Computed values

compound & space group & system & functional & remark & result \\
\hline
ScTlGeCl6 & - & (11-20) film, about 10 Å thick (on the ordered crystal's own axes) & HSE & - & ionization potential 7.2 eV \\
MgZn3Si2O8 & C2 & neutral Si vacancy, 28-atom cell & PBEsol+SOC & - & total magnetic moment per cell 3.999 Bohr magnetons; highest spin magnetic moment among all atomic sites 0.704 Bohr magnetons; maximum on-site orbital magnetic moment (absolute value) 0.009 Bohr magnetons \\
PdNiAuIn2 (11-20) surface & P3m1, No. 156 & 4.3 Å thick & HSE & doubtful: it includes the strain energy of another functional's geometry & specific surface energy 1.0 J/m² \\
Hf4ZnGaN2 & P-6m2, No. 187 & neutral gallium-site vacancy, 32-atom supercell & HSE & - & density of electronic states g(E) within roughly 0.4 eV on either side of the Fermi level 0.342 states/eV per atom \\
Pb4Cd3S3Se4 & Cm & - & MS-B86bl & doubtful: it includes the strain energy of another functional's geometry & E_form -0.4 eV/atom \\
Cs2SrCdCl6 & Fm-3m, No. 225 & neutral chlorine-site vacancy, 30-atom supercell & vdW-DF2 & doubtful: a missing or small moment may come from starting with too little spin, or none & total magnetic moment per cell 0.000 Bohr magnetons; highest spin magnetic moment among all atomic sites 0.000 Bohr magnetons \\
Ga7N3As4 & R3 & O substituting for N, 1 in 6 & GGA-PBEsol & - & substitution energy -1.3 eV \\
ordered AlP0.75As0.25 (11-20) surface & P3m1, No. 156 & 7.8 Å thick & HSE & - & conduction band minimum below the vacuum level 3.7 eV \\